DFT-r2SCAN gives the neutral germanium vacancy (V_Ge) in Ca15Ge7Si2O32 (space group P1) a vacancy-induced change in total magnetic moment of 0.00 μ_B.

r2SCAN+rVV10 gives the neutral tellurium vacancy (V_Te) in barium bismuth telluride (Ba5Bi2Te2) (space group R3) a vacancy-induced change in total magnetic moment of 0.00 μ_B.

r2SCAN+rVV10 gives the neutral tellurium vacancy (V_Te) in KY2CuTeSe3 (space group Cmcm) a vacancy-induced change in total magnetic moment of 0.00 μ_B.

r2SCAN+rVV10 gives the neutral selenium vacancy (V_Se) in LiSr3AlSb2Se2 (space group R3m) a vacancy-induced change in total magnetic moment of 0.00 μ_B.

DFT-r2SCAN predicts that the neutral palladium vacancy (V_Pd) in Fe-Pd compound Fe3Pd5 (space group Cmmm) has a vacancy-induced change in total magnetic moment of -0.35 μ_B.

DFT-r2SCAN gives the neutral oxygen vacancy (V_O) in zinc pyroarsenate (space group C2/c) a vacancy-induced change in total magnetic moment of 0.00 μ_B.

r2SCAN+rVV10 predicts that a neutral Te vacancy in Sr9Bi2Te6 (space group P-4m2) has a vacancy-induced change in total magnetic moment of 0.00 μ_B.

DFT-r2SCAN predicts that the neutral nitrogen vacancy (V_N) in Mn4AlSi3N8 (space group P1) has a vacancy-induced change in total magnetic moment of 0.11 μ_B.

DFT-r2SCAN gives a neutral Mn vacancy in Mn2Sc3In2Ti4N8 (space group P-3m1) a vacancy-induced change in total magnetic moment of 3.53 μ_B.

DFT-r2SCAN predicts that the neutral nitrogen vacancy (V_N) in magnesium scandium hafnium nitride (MgSc4HfN6) (space group C2/m) has a vacancy-induced change in total magnetic moment of 0.00 μ_B.

r2SCAN+U gives a neutral O vacancy in Mg30CoFeO32 (space group P4/mmm) a vacancy-induced change in total magnetic moment of 0.00 μ_B.

DFT-r2SCAN gives the neutral gallium vacancy (V_Ga) in Sc-Hf-Ag-Ga compound Sc7HfAg4Ga4 (space group P-43m) a vacancy-induced change in total magnetic moment of 0.43 μ_B.

DFT-r2SCAN gives the neutral nickel vacancy (V_Ni) in W-Ni-Pt compound W2NiPt3 (space group C2/m) a vacancy-induced change in total magnetic moment of -2.5 μ_B.

DFT-r2SCAN gives the neutral selenium vacancy (V_Se) in Sr2Mg2As2Se (space group R-3m) a vacancy-induced change in total magnetic moment of 0.00 μ_B.

r2SCAN+U gives the neutral oxygen vacancy (V_O) in W2Sb4O13 (space group P1) a vacancy-induced change in total magnetic moment of 0.00 μ_B.

DFT-r2SCAN gives a neutral O vacancy in Ca3Sc9O16 (space group Pm) a vacancy-induced change in total magnetic moment of 0.99 μ_B.

DFT-PBEsol predicts that the neutral oxygen vacancy (V_O) in CsNbTeO6 (space group Imma) has a vacancy-induced change in total magnetic moment of 0.00 μ_B.

r2SCAN+rVV10 predicts that the neutral bismuth vacancy (V_Bi) in Sr-Sn-Bi compound SrSn2Bi (space group R-3m) has a vacancy-induced change in total magnetic moment of 0.00 μ_B.

DFT-r2SCAN gives the neutral oxygen vacancy (V_O) in Ta3AsO10 (space group P1) a vacancy-induced change in total magnetic moment of 0.00 μ_B.

r2SCAN+U gives the neutral oxygen vacancy (V_O) in barium nickel oxide (Ba3NiO4) (space group R-3) a vacancy-induced change in total magnetic moment of 2 μ_B.

r2SCAN+rVV10 predicts that the neutral tungsten vacancy (V_W) in silver tungsten sulfide (Ag2W5S12) (space group P2) has a vacancy-induced change in total magnetic moment of 0.00 μ_B.

r2SCAN+U gives the neutral oxygen vacancy (V_O) in low-temperature clinopyroxene LiCrSi2O6 a vacancy-induced change in total magnetic moment of 0.00 μ_B.

DFT-r2SCAN predicts that the neutral niobium vacancy (V_Nb) in lutetium tin niobium oxide (LuSn2NbO6) (space group R3) (remark: unsure) has a vacancy-induced change in total magnetic moment of 0.00 μ_B.

DFT-r2SCAN predicts that the neutral nitrogen vacancy (V_N) in KB4CN3 (space group P-6m2) has a vacancy-induced change in total magnetic moment of 1 μ_B.